[r2SCAN] Cd₃Zn₂Te₅ in Cm, #8: formation energy per atom = -0.6 eV atom⁻¹
[PBEsol] Sc₂O₃ in R3̄c, #167: formation energy per atom = -3.6 eV atom⁻¹; vs experimental value: Sc2O3 (C-type (bcc), Ia-3): formation enthalpy -1909 kJ/mol, or -3.957 eV/atom (298.15 K)